DFT results

According to PBEsol, the (100) surface of In3Al2As5 (Imm2) (8.4 Å film) has an ionisation energy of 5.15 eV.
At the r2SCAN level, a sheet of ordered Bi2Te1.5S1.5 shows an ionisation energy of 5.77 eV.
According to PBEsol, a (010) slab of AlBN2 (Cm) (thickness t = 6.8 Å) has an ionisation energy of 4.65 eV.
According to PBE0, a sheet of In2SeS (P-3m1) (2 layers) has an ionisation energy of 6.79 eV.
According to PBEsol, a (11-20) slab of LiAg2Cl2Br (P3m1) (thickness t = 3.8 Å) has an ionisation energy of 6.26 eV.
At the PBE+D2 level, a sheet of α-gallium germanium telluride (1-layer-thick film) shows an ionisation energy of 5.01 eV.
At the PBE level, the neutral V_S defect (next to 1 Mo and 2 Re) in a sheet of ReMoNbS6 (27-site supercell) shows an ionisation energy of 5.59 eV.
At the PBEsol level, a (11-20) slab of zinc tin antimonide (ZnSnSb2) (R3m) (thickness t = 4.4 Å) shows an ionisation energy of 4.80 eV.
According to PBEsol, a (11-20) slab of PtCs2Cl3I3 (R3m) (thickness t = 12.1 Å) has an ionisation energy of 5.74 eV.
At the HSE06 level, a (11-20) slab of SnPb4Te5 (R-3m) (thickness t = 9.1 Å) shows an ionisation energy of 4.96 eV.
According to HSE06@PBE, the (11-20) surface of BaZrS3 (P3m1) (8.9 Å film) has an ionisation energy of 4.95 eV.
According to r2SCAN, the (11-20) surface of InAlAsSb (R3m) (8.8 Å film) has an ionisation energy of 5.19 eV.